Calculations on H2 adsorbed on methyl-functionalized amorphous SiO2 representing SiOCH (Si-CH3 density 2.8 nm⁻², OH density 1.4 nm⁻²) after the surface reaction O-H* + WCl5 → O-WCl4* + HCl (1.45 nm² cell) with transition-state theory on optB88-vdW//r2SCAN+rVV10 (remark: not checked against measurements; one patch of a glass that a learned potential made; the reference surface relaxed to a lower form; the slab may have a lower form) yield a log10[k_des,mol (s⁻¹)] at 150 °C of 12.2, a log10[k_des,mol (s⁻¹)] at 250 °C of 12.0, a log10[k_des,mol (s⁻¹)] at 350 °C of 11.9 and a log10[k_des,mol (s⁻¹)] at 450 °C of 11.9.

With transition-state theory on rev-vdW-DF2//r2SCAN+rVV10, we obtain for H2O adsorbed on a full inhibitor layer of butylphosphonic acid (bound by BuPO3H2 → PC4H10O3* + ½ H2; 5.6 per nm²) on bare TiN(100) surface (1.78 nm² cell) (remark: r2SCAN+rVV10 missed its lab check on layers' densities and losses; its electronic state is in doubt) a log10[k_des,mol (s⁻¹)] at 350 °C of 13.1 and a log10[k_des,mol (s⁻¹)] at 450 °C of 13.1.